* Sc3MgN in Cm: r²SCAN N(EF) 0.67 per eV per atom
* BaMg4Ge2Si in P4/mmm: r²SCAN N(EF) 0.088 per eV per atom
* Ti3Ga in Pmmn: r²SCAN N(EF) 0.67 per eV per atom
* Rh2TiGa in I4/mmm: r²SCAN N(EF) 0.27 per eV per atom